Within r2SCAN+rVV10, Br4 Ge1 Sr4 (C2/m) is found to have an effective mass of holes in the b direction of 0.27 m_0, a hole effective mass m_h* at 7° from the (100) normal of 12 m_0 and a m_h at 7° to [001] of 20 m_0.
Within r2SCAN meta-GGA, Ag1 Ba1 Li1 S4 Si1 (I4̄) is found to have a m_h* (ab plane) of 0.82 m_0 and a hole effective mass along the c axis of 1.0 m_0.
Br8 K2 V3 (C2/m) was studied in r2SCAN+U+rVV10, where its effective mass of holes in the b direction equals 4.6 m_0.
Within r2SCAN meta-GGA, Ga1 O3 Sc1 (R3̄) is found to have a m_h* (ab plane) of 1.9 m_0 and a hole effective mass along the c axis of 2.6 m_0.
ordered inverse spinel Zn₂TiO₄ was studied in r2SCAN meta-GGA, where its m_h* (ab plane) equals 1.5 m_0.
Br8 Cd2 Cs3 In1 (P3̄m1) was studied in r2SCAN+rVV10, where its m_h* (ab plane) equals 1.1 m_0 and its hole effective mass along the c axis equals 5.9 m_0.
Within r2SCAN+rVV10, Cd2 Cl9 Cs3 Pb1 (P3̄m1) is found to have a m_h* (ab plane) of 0.72 m_0 and a hole effective mass along the c axis of 0.82 m_0.
Within r2SCAN+rVV10, Cl8 Mg1 Pb3 (R3̄m) is found to have a m_h* (ab plane) of 1.6 m_0 and a hole effective mass along the c axis of 3.2 m_0.
Within r2SCAN+rVV10, Se2 Zr1 (R3̄m) is found to have a m_h* (ab plane) of 0.32 m_0 and a hole effective mass along the c axis of 0.98 m_0.
Ag2ZrTeO6 (R-3) was studied in r2SCAN meta-GGA, where its m_h* (ab plane) equals 2.3 m_0 and its hole effective mass along the c axis equals 6.0 m_0.
Within r2SCAN meta-GGA, Ca2 O6 Os1 Sc1 (P2₁/c) is found to have an effective mass of holes in the b direction of 2.0 m_0, a hole effective mass at 3° from the a axis of 2.3 m_0 and a hole mass 3° off the ab-plane normal of 20 m_0.
Within r2SCAN+rVV10, At1 Ca1 Cl1 (C2/m) is found to have an effective mass of holes in the b direction of 0.37 m_0, a hole mass 7° off the ab-plane normal of 7.2 m_0 and a hole effective mass at 7° from the a axis of 32 m_0.
K1 Rh1 S1 Se1 (R3m) was studied in r2SCAN meta-GGA, where its m_h* (ab plane) equals 1.3 m_0 and its hole effective mass along the c axis equals 2.2 m_0.
Within r2SCAN meta-GGA, O10 P2 Ti2 Zn1 (Fdd2) is found to have a hole effective mass along the c axis of 1.4 m_0 and a hole effective mass along [100] of 8.8 m_0.
Within r2SCAN+rVV10, Cu1 Na2 Nb1 S4 (P4̄2m) is found to have a m_h* (ab plane) of 16 m_0 and a hole effective mass along the c axis of 1.5 m_0.
Within r2SCAN meta-GGA, La2MgTcO6 (C2/m) is found to have a hole effective mass m_h* at 6° from the (100) normal of 2.6 m_0, a m_h at 6° to [001] of 5.5 m_0 and an effective mass of holes in the b direction of 5.8 m_0.
Within r2SCAN meta-GGA, Ag1 F3 Mg1 (R3̄) is found to have a m_h* (ab plane) of 8.7 m_0 and a hole effective mass along the c axis of 4.7 m_0.
Within r2SCAN+rVV10, F2 H4 N2 Sn1 (C2/m) is found to have an effective mass of holes in the b direction of 0.40 m_0 and a hole effective mass m_h* at 36° from the (100) normal of 11 m_0.
Within r2SCAN+rVV10, Ag1 S4 Ta1 Tl2 (P2₁/c) is found to have a m_h at 7° to [001] of 0.44 m_0, a hole effective mass m_h* at 7° from the (100) normal of 2.2 m_0 and an effective mass of holes in the b direction of 3.1 m_0.
Within r2SCAN+rVV10, Ag1 Cs1 H2 I4 (I222) is found to have a hole effective mass along [100] of 0.72 m_0, an effective mass of holes in the b direction of 1.7 m_0 and a hole effective mass along the c axis of 9.7 m_0.
Al1 Cd1 Cu1 S3 (Cm) was studied in r2SCAN meta-GGA, where its effective mass of holes in the b direction equals 0.40 m_0, its m_h at 2° to [001] equals 2.6 m_0 and its hole effective mass m_h* at 2° from the (100) normal equals 29 m_0.
Within r2SCAN+rVV10, Pb2CdBr6 (P-3) is found to have a m_h* (ab plane) of 2.0 m_0 and a hole effective mass along the c axis of 2.5 m_0.
Within r2SCAN meta-GGA, Ba1 Ca1 O6 Sr1 W1 (Cm) is found to have an effective mass of holes in the b direction of 2.9 m_0, a m_h at 10° to [001] of 3.1 m_0 and a hole effective mass m_h* at 10° from the (100) normal of 7.5 m_0.
Within r2SCAN+rVV10, As4 Ba9 S15 (R3m) is found to have a m_h* (ab plane) of 3.5 m_0 and a hole effective mass along the c axis of 2.9 m_0.
Within r2SCAN+U, Fe1 O6 Pu1 Sr2 (P2₁/c) is found to have a hole mass 9° off the ab-plane normal of 2.0 m_0, an effective mass of holes in the b direction of 3.4 m_0 and a hole effective mass at 9° from the a axis of 6.6 m_0.
Ag1 Lu1 Te2 (P3̄m1) was studied in r2SCAN+rVV10, where its m_h* (ab plane) equals 0.22 m_0 and its hole effective mass along the c axis equals 0.64 m_0.
Within r2SCAN meta-GGA, K2 Np3 O12 Pt1 (R3̄m) is found to have a m_h* (ab plane) of 2.0 m_0 and a hole effective mass along the c axis of 2.9 m_0.
K1 Li1 Np1 Te3 (P2₁/m) was studied in r2SCAN+rVV10, where its effective mass of holes in the b direction equals 0.94 m_0, its hole mass 17° off the ab-plane normal equals 8.3 m_0 and its hole effective mass at 17° from the a axis equals 17 m_0.
Within r2SCAN+rVV10, Ag2 Hf1 Te3 (C2/m) is found to have an effective mass of holes in the b direction of 0.30 m_0, a m_h at 7° to [001] of 0.62 m_0 and a hole effective mass m_h* at 7° from the (100) normal of 1.5 m_0.
Cl6 Hg1 Ir1 Rb1 (P312) was studied in r2SCAN+rVV10, where its m_h* (ab plane) equals 5.6 m_0 and its hole effective mass along the c axis equals 8.5 m_0.
C13H10BrNO2 (P-1) was studied in r2SCAN+rVV10, where its hole effective mass along [100] equals 1.6 m_0 and its hole eff. mass (10° from [111̄]) equals 45 m_0.
CuOs2F12 (P-1) was studied in r2SCAN+rVV10, where its hole eff. mass (9° from [011]) equals 11 m_0, its hole eff. mass (15° from [110]) equals 14 m_0 and its hole eff. mass (21° from [11̄1]) equals 25 m_0.